DFT results

formula & system & theory & result \\
\hline
GeH$_{4}$ + H$_{2}$O$_{2}$ → GeH$_{3}$OOH + H$_{2}$ protolysis transition state in the gas phase & on the singlet potential energy surface & ωB97X-D3(BJ) & breaking Ge–H bond length 1.90 angstrom; Mayer bond order for the Ge-H bond being cleaved 0.48; breaking H–O bond length 1.18 angstrom; Mayer bond order for the H-O bond being cleaved 0.47; interatomic distance R(Ge-O) of the incipient bond 2.06 angstrom; Mayer bond order of the forming Ge-O bond 0.51 \\
the second intermediate in the aqueous cleavage of the Ge-H bond of GeH2(GeH3)-H (a cluster model of germanium) by NH2O⁻ & 3 further explicit waters, etchant at 1 mol/L, associative path; at this point: with the bond broken and a new group on the center & B3LYP-D4/C-PCM & length of the Ge–H bond to the leaving group 5.089 angstrom; new Ge–O bond length 1.856 angstrom; angle subtended at the central atom by the added group and the leaving group 46 deg \\
intermediate in the aqueous oxidation of the Ge-H bond of Ge(SiH3)2(OH)-H (a cluster model of SiGe) by H2O2 & 3 further explicit waters, etchant at 1 mol/L, multistep oxidation; at this point: adduct & B3LYP-D4/C-PCM & length of the Ge–H bond to the leaving group 1.542 angstrom \\
transition state in the aqueous cleavage of the Ge-H bond of Ge(GeH3)3-H (a cluster model of germanium) by NH2O⁻ & 3 further explicit waters, etchant at 1 mol/L, direct path with no adduct; at this point: Ge-O forms, Ge-H breaks and H transfer & B3LYP-D4/C-PCM & length of the Ge–H bond to the leaving group 2.200 angstrom; imaginary frequency magnitude 711 cm^-1; germanium–oxygen separation along the forming bond 1.935 angstrom; angle between the forming bond and the leaving-group bond 178 deg \\
transition state in the aqueous cleavage of the Ge-H bond of Ge(GeH3)3-H (a cluster model of germanium) by HF with H3O⁺ & 3 further explicit waters, etchant at 1 mol/L, its parts already together, direct path with no adduct; at this point: Ge-F forms, Ge-H breaks and 3 H transfers & B3LYP-D4/C-PCM & length of the Ge–H bond to the leaving group 1.806 angstrom; imaginary frequency magnitude 432 cm^-1; germanium–fluorine separation along the forming bond 2.411 angstrom; angle between the forming bond and the leaving-group bond 173 deg \\